Calculated properties

When an O atom (bonded to 1 In and 3 Ga; 2.88 Å from the defect) at interstitial H (charge +1; as a hydroxyl; nearest metals In at 2.5 Å, In at 2.7 Å, Ga at 2.7 Å, Ga at 2.9 Å and In at 3.1 Å) in non-crystalline InGaZnO4 is calculated with DFT (r2SCAN) (remark: such values missed their lab check; a learned potential made the glass), the C_Q(¹⁷O) is -2.37 MHz and the quadrupolar asymmetry is 0.83.